Calculated properties

low-cristobalite SiO₂(101) covered with OCH₃ at an areal density of 4.9 nm⁻², C atom (in C6H6N; bonded to 2 C and N) of reacted aniline (split into C7H9N (with CH3 from the slab, with no bond to the surface) and H (on O)), at a coverage of 0.61/nm² / r²SCAN ΔSCF on r²SCAN+rVV10 geometries (remark: not checked against measurements; other products may be lower) / C 1s core-level shift relative to C bonded to N and 2 C in gas-phase aniline -1.02 eV / initial-state part of the C 1s shift (relative to C bonded to N and 2 C in gaseous aniline) -0.25 eV / final-state (screening) part of the C 1s shift (relative to C bonded to N and 2 C in gaseous aniline) -0.77 eV